First-principles data

Mn2FeCo (space group Cm) was studied in r2SCAN, where its volume equals 10.1 Å3/atom. Within LDA+U, In2NbVO8 (space group I-4) (remark: doubtful) is found to have an electron band mass of 1.12 m₀. Within AM05, Mo2V3Co (space group R-3m) is found to have an average DOS within approximately ±0.4 eV of the Fermi level of 1.306 states/eV per atom. A (100) film of BaAu4As2 (about 12 Å thick (on the ordered crystal's own axes)) was studied in rev-vdW-DF2, where its average DOS within approximately ±0.2 eV of the Fermi level equals 0.325 states/eV per atom. Within HSE12s, ordered Mg0.5Hg0.5Te0.75Se0.25 (space group Pm) is found to have a theoretical E_g of 1.20 eV. Within rVV10, NaSnBr3 (space group Cmc2_1) is found to have a lowest zone-centre optic mode frequency (negative when imaginary) of 28.43 cm⁻¹. A neutral Se-site vacancy (VSe) in MnNiSe2O8 (space group P-3m1) (periodic cell with 36 atoms) was studied in PBEsol (remark: not the ground state; doubtful: the result may have an error that comes from the set-up or the analysis), where its maximum spin magnetic moment on a single atom equals 3.090 μB. A neutral O-site vacancy (VO) (site 2 of 2) in BaSr2Ti3O9 (space group P-3m1) (periodic cell with 30 atoms) was studied in r2SCAN (remark: doubtful: the moment doesn't fit the electron count, so bands are partly filled on this k-mesh), where its total spin moment per cell equals 1.203 μB and its maximum spin magnetic moment on a single atom equals 0.147 μB. Within PBEsol+DMFT, TiMn4Te4 (space group I4/m) is found to have a theoretical E_g of 0.00 eV. Within WC, CrFe2Ni5 (space group I4/mmm) (remark: doubtful) is found to have an average DOS within approximately ±0.4 eV of the Fermi level of 0.993 states/eV per atom, a spin polarization near the Fermi level of -53.93 % and a maximum spin magnetic moment on a single atom of 2.542 μB. Within r2SCAN, the (010) surface of PdAu4Al (space group Amm2) (4.0 Å film) is found to have an E_vac − E_F of 4.90 eV. Within rVV10, P at the Sb position (PSb) in SnSbTe3 (space group P2_1/m) (1 of 8 replaced) is found to have an average DOS within approximately ±0.4 eV of the Fermi level of 0.482 states/eV per atom.